{"compound": "kesterite Cu₂ZnGeS₄", "system": "Rh replacing Cu (RhCu) (site 1 of 2), 1 of 10 replaced", "method": "r2SCAN meta-GGA", "substitution energy E_sub [eV]": 1.67}
{"compound": "triclinic MoVS₃Se", "space_group": "P1, no. 1", "system": "Nb replacing Mo (Nb_Mo) (next to 4 S and 2 Se), 1 of 4 replaced", "method": "r²SCAN+D3(BJ)", "substitution energy E_sub [eV]": -0.70}
{"compound": "monoclinic NbMoGe₄", "space_group": "C2/m, no. 12", "system": "Cr replacing Mo (CrMo), 1 of 6 replaced", "method": "HSE06 hybrid DFT", "remark": "doubtful: a missing or small moment may come from starting with too little spin, or none", "substitution energy E_sub [eV]": 2.02}
{"compound": "Fe7Ni", "space_group": "P4/mmm", "system": "Cu substituting for Ni, 1 in 4", "method": "r2SCAN meta-GGA", "remark": "doubtful: it includes the strain energy of another functional's geometry", "substitution energy E_sub [eV]": 0.11}